First-principles data

At the rev-vdW-DF2 level, the reaction SiHF2* → SiF2* + H* on Ru(0001) (remark: this method missed its lab check) shows an activation barrier from the adsorbed reactant of 0.01 eV.

At the r2SCAN+rVV10//rev-vdW-DF2 level, the I-transfer step from adsorbed SiI₃ to the Mo(321) surface, SiI₃* → SiI₂* + I* (remark: the same calculation in rev-vdW-DF2 missed its lab check; a reactant or product has no intact minimum; further bonds break past the saddle) shows an activation barrier from the adsorbed reactant of 0.02 eV.

According to r2SCAN+rVV10//rev-vdW-DF2, the H-transfer step from adsorbed CH₃OH to the Rh(111) surface, CH₃OH* → CH₃O* + H* (remark: the same calculation in rev-vdW-DF2 missed its lab check; the slab's lower magnetic state isn't used) has an activation barrier from the adsorbed reactant of 0.86 eV and an energy of the transition state relative to the gas-phase reactant of 0.03 eV.

According to rev-vdW-DF2, the reaction POF3* → PF2O* + F* on Ir(111) (remark: this method missed its lab check) has an activation barrier from the adsorbed reactant of 0.37 eV and an energy of the transition state relative to the gas-phase reactant of -0.05 eV.